Computed values

When a film of Co<sub>2</sub>AlSi<sub>2</sub>(0001) on hexagonal silicon nitride (0001) is calculated with r2SCAN+rVV10, the shortest film–substrate distance is 1.78 Å and the dipole-induced potential shift at the interface is 0.0664 eV.
We ran r2SCAN+rVV10 on a film of silver metasilicate (001) on rubidium chloride (100) and found that its interface separation energy is 0.589 J/m^2, its shortest film–substrate distance is 2.52 Å and its dipole-induced potential shift at the interface is 0.919 eV.
We ran derived from HSE06 and from an estimate of the branch point (r2SCAN) on Zn4SeS3 (space group I-42m) and found that its E<sub>BP</sub> − E<sub>CBM</sub> (shifted) is -1.290 eV.
We ran r2SCAN with HSE06 band edges on the Au<sub>3</sub>Pt/alumina interface (remark: a learned potential made the glass; doubtful) and found that its barrier height Φ<sub>Bp</sub> is 3.17 eV.
We ran r2SCAN+rVV10 on a film of potassium(110) on tantalum hemicarbide (0001) and found that its work of interfacial separation per unit area is 1.20 J/m^2, its effective work of adhesion min(W<sub>sep</sub>, 2γ_metal) is 0.265 J/m^2, its contact angle (CA) is 0 deg and its interlayer distance at the interface is 3.21 Å.
We ran r2SCAN+rVV10 on a film of calcium zirconate (010) on aluminum phosphide (110) and found that its interface separation energy is 1.61 J/m^2, its shortest film–substrate distance is 1.83 Å and its dipole-induced potential shift at the interface is -1.97 eV.
When a film of MnIr(110) on gadolinium niobate (010) is calculated with r2SCAN+rVV10 (remark: this method failed a lab check: work of separation), the interface separation energy is 1.56 J/m^2.
When a film of TiRe(110) on silver indium selenide (110) is calculated with r2SCAN+rVV10, the shortest film–substrate distance is 2.46 Å and the dipole-induced potential shift at the interface is 0.324 eV.
When a film of silver(111) on strontium fluoride (110) is calculated with r2SCAN+rVV10 with HSE06 band edges, the barrier height Φ<sub>Bn</sub> is 4.33 eV.
We ran HSE on orthorhombic Mg<sub>4</sub>OSe<sub>3</sub> (space group Pmn2<sub>1</sub>) and found that its computed electronic band gap is 3.10 eV.
When the indium monosulfide (100)/copper indium sulfide (110) interface is calculated with r2SCAN+rVV10 with HSE06 band edges, the valence band lineup (InS measured from CuInS<sub>2</sub>) is -1.06 eV and the conduction band lineup (InS measured from CuInS<sub>2</sub>) is -0.358 eV.
We ran r2SCAN+rVV10 on a film of hafnium(10-10) on Ag<sub>2</sub>BaSnS<sub>4</sub>(010) and found that its shortest film–substrate distance is 2.43 Å and its dipole-induced potential shift at the interface is -0.672 eV.
When aluminum(111) deposited on GST(0001) is calculated with r2SCAN+rVV10 with HSE06 band edges (remark: this method failed a lab check: a barrier's change between two metals on one substrate), the barrier height Φ<sub>Bn</sub> is 0.00136 eV and the barrier height Φ<sub>Bp</sub> is 0.331 eV.
We ran r2SCAN+rVV10 on orthorhombic InLa<sub>3</sub>Te<sub>2</sub> (space group Immm) and found that its volume per atom is 34.4 Å³ per atom.
When P63mc MgTe(10-10) on P21/c La2SiO5(100) is calculated with r2SCAN+rVV10 with HSE06 band edges, the valence band lineup (MgTe measured from La<sub>2</sub>SiO<sub>5</sub>) is 2.67 eV and the conduction band lineup (MgTe measured from La<sub>2</sub>SiO<sub>5</sub>) is -0.454 eV.
When P21/m In6S7(001) on P63mc BeO(10-10) is calculated with r2SCAN+rVV10 with HSE06 band edges, the valence band lineup (In<sub>6</sub>S<sub>7</sub> measured from BeO) is 2.76 eV and the conduction band lineup (In<sub>6</sub>S<sub>7</sub> measured from BeO) is -6.13 eV.